First-principles data

At the PBEsol level, LaCu2 [P6/mmm] shows a wavenumber of the lowest-lying optical phonon at the Brillouin zone centre (negative if imaginary) of 120.2 1/cm. According to r2SCAN, TaN [P63/mmc] has a wavenumber of the lowest-lying optical phonon at the Brillouin zone centre (negative if imaginary) of 121.1 1/cm. According to LDA, Ba3P [P63/mcm] (at 2 GPa) has a wavenumber of the lowest-lying optical phonon at the Brillouin zone centre (negative if imaginary) of -57.88 1/cm. At the WC level, RuPt [P4/mmm] (-1.6% biaxial strain in the (001) plane) shows a wavenumber of the lowest-lying optical phonon at the Brillouin zone centre (negative if imaginary) of 162.2 1/cm. According to PBE, Ti2HgC2 [P4mm] has a wavenumber of the lowest-lying optical phonon at the Brillouin zone centre (negative if imaginary) of 36.37 1/cm. According to PET-MAD-S 1.6 (machine-learned potential), a two-dimensional (2D) nanosheet of TlGaS2 (+2% biaxial strain in its plane) has a wavenumber of the lowest-lying optical phonon at the Brillouin zone centre (negative if imaginary) of 46.75 1/cm. According to PET-OMat-S (machine-learned potential), PbGeC2 [P-4m2] (+1% uniaxial strain along [110]) has a wavenumber of the lowest-lying optical phonon at the Brillouin zone centre (negative if imaginary) of 130.9 1/cm. At the PBEsol level, ScAlO3 [R3c] (-1.2% uniaxial strain along [0001]) shows a wavenumber of the lowest-lying optical phonon at the Brillouin zone centre (negative if imaginary) of 237.4 1/cm, an average ε∞ of 4.264, a zero-frequency electronic refractive index (directional average) of 2.065 and an optical anisotropy Δn (ne − no) of -0.072. According to LDA, Si2GeSn [Pmm2] (+3% biaxial strain in the (001) plane) has a wavenumber of the lowest-lying optical phonon at the Brillouin zone centre (negative if imaginary) of 79.73 1/cm. At the PBE level, L12 ScAl3 (+1.5% biaxial strain in the (001) plane) shows a wavenumber of the lowest-lying optical phonon at the Brillouin zone centre (negative if imaginary) of 216.6 1/cm. At the LDA level, SnGe2SiO8 [Cmm2] shows a wavenumber of the lowest-lying optical phonon at the Brillouin zone centre (negative if imaginary) of 144.6 1/cm. At the PET-OMAD-S (machine-learned potential) level, a sheet of Bi2Te3 (+2.25% biaxial strain in its plane) shows a wavenumber of the lowest-lying optical phonon at the Brillouin zone centre (negative if imaginary) of 36.55 1/cm. According to SevenNet-l3i5 (machine-learned potential), Li4ZrS3O [Cmc21] has a wavenumber of the lowest-lying optical phonon at the Brillouin zone centre (negative if imaginary) of 71.37 1/cm. At the PET-MAD-S 1.6 (machine-learned potential) level, wurtzite InAs [P63mc] (+1.5% shear strain between [1-100] and [11-20]) shows a wavenumber of the lowest-lying optical phonon at the Brillouin zone centre (negative if imaginary) of 48.22 1/cm. At the PET-OMat-S (machine-learned potential) level, cubic Laves phase ScAl2 shows a wavenumber of the lowest-lying optical phonon at the Brillouin zone centre (negative if imaginary) of 164.3 1/cm. At the PBE level, Mg2SiO4 [Fd-3m] (+1.8% shear strain between [001] and [110]) shows a wavenumber of the lowest-lying optical phonon at the Brillouin zone centre (negative if imaginary) of 190.7 1/cm. At the PET-MAD-S 1.6 (machine-learned potential) level, YInN2 [R-3m] shows a wavenumber of the lowest-lying optical phonon at the Brillouin zone centre (negative if imaginary) of 118.0 1/cm. According to MACE-MPA-0+D3(BJ) (machine-learned potential), ScTaO4 [P-4m2] has a wavenumber of the lowest-lying optical phonon at the Brillouin zone centre (negative if imaginary) of -104.0 1/cm. At the LDA level, NiAs-type NiS (+2.4% biaxial strain in the (0001) plane) shows a wavenumber of the lowest-lying optical phonon at the Brillouin zone centre (negative if imaginary) of 38.36 1/cm. According to MACE-MPA-0 (machine-learned potential), Pb2SbPO6 [Pmm2] has a wavenumber of the lowest-lying optical phonon at the Brillouin zone centre (negative if imaginary) of -534.5 1/cm. According to PBEsol, MgCdSSe [R3m] (-2.4% uniaxial strain along [0001]) has a wavenumber of the lowest-lying optical phonon at the Brillouin zone centre (negative if imaginary) of 45.57 1/cm. According to r2SCAN, SrGaGeH [P3m1] (+2% biaxial strain in the (10-10) plane, other dimensions held) has a wavenumber of the lowest-lying optical phonon at the Brillouin zone centre (negative if imaginary) of 105.0 1/cm. At the LDA level, CuGeAs [F-43m] shows a wavenumber of the lowest-lying optical phonon at the Brillouin zone centre (negative if imaginary) of 110.8 1/cm. According to PET-OMat-S (machine-learned potential), D022 NbAl3 (+2.25% shear strain between [110] and [001]) has a wavenumber of the lowest-lying optical phonon at the Brillouin zone centre (negative if imaginary) of 174.8 1/cm. According to CHGNet 0.3.0 (machine-learned potential), SnSi3 [R3m] has a wavenumber of the lowest-lying optical phonon at the Brillouin zone centre (negative if imaginary) of 57.40 1/cm. At the r2SCAN level, LiZn2 [P6/mmm] shows a wavenumber of the lowest-lying optical phonon at the Brillouin zone centre (negative if imaginary) of -25.32 1/cm. According to PBEsol, orthorhombic ZnSiN2 [Pna21] (-1.5% uniaxial strain along [100]) has a wavenumber of the lowest-lying optical phonon at the Brillouin zone centre (negative if imaginary) of 141.8 1/cm, an average ε∞ of 5.158 and a zero-frequency electronic refractive index (directional average) of 2.271. Experimentally, ZnSiN2 (Pna21) has a refractive index of 2.18 (film, at 676.4 nm, in the basal plane, TM guided mode, assumed to be n_y). At the PET-OMat-S (machine-learned potential) level, WTi3O8 [C2/m] shows a wavenumber of the lowest-lying optical phonon at the Brillouin zone centre (negative if imaginary) of -134.9 1/cm. At the CHGNet 0.3.0 (machine-learned potential) level, SrAl2Si2 [P-3m1] shows a wavenumber of the lowest-lying optical phonon at the Brillouin zone centre (negative if imaginary) of 77.39 1/cm. According to PBEsol, orthorhombic perovskite YGaO3 has a wavenumber of the lowest-lying optical phonon at the Brillouin zone centre (negative if imaginary) of 101.1 1/cm, an average ε∞ of 4.563 and a zero-frequency electronic refractive index (directional average) of 2.136. According to PET-MAD-S 1.6 (machine-learned potential), HfGeSi [Fdd2] has a wavenumber of the lowest-lying optical phonon at the Brillouin zone centre (negative if imaginary) of 106.4 1/cm. According to MACE-MPA-0 (machine-learned potential), NbSiC2 [P63mc] has a wavenumber of the lowest-lying optical phonon at the Brillouin zone centre (negative if imaginary) of 70.96 1/cm.